{"compound": "polar Pca2₁ phase of Hf0.5Zr0.5O2 with 12.5 cat.% Y and compensating vacancies on 3.12% of O sites", "system": "(111) film, +2% epitaxial strain, one Hf14Zr14Y4O62 SQS supercell", "method": "HSE06 on r2SCAN+rVV10 geometries", "remark": "not checked against measurements; the polar phase is strongly distorted", "theoretical E_g (counting any defect levels) [eV]": 5.27}
{"compound": "(In, Nb) co-doped monoclinic HfO2 (P21/c) with 12.5% In and 12.5% Nb on the cation sites", "system": "fully relaxed, single Hf24In4Nb4O64 SQS", "method": "HSE06 on r2SCAN+rVV10 geometries", "remark": "not checked against measurements", "theoretical E_g (counting any defect levels) [eV]": 4.38}
{"compound": "anatase polymorph of TiO2 with 1 O-site vacancy and substitution of 2 Ti by Nd per 12 formula units", "system": "energetically preferred among sampled configurations, mechanically free, P1 structure", "method": "r2SCAN+rVV10", "remark": "not checked against measurements; the anatase cell is partly reconstructed; 4f levels left out", "theoretical E_g [eV]": 3.31}
{"compound": "parallel-stacked bilayer H-MoTe2 (AbA BcB)", "system": "ε_biaxial = -2%, registry given bottom first, anions in caps", "method": "HSE06 on r2SCAN+rVV10 geometries", "remark": "not checked against measurements", "theoretical E_g [eV]": 1.42}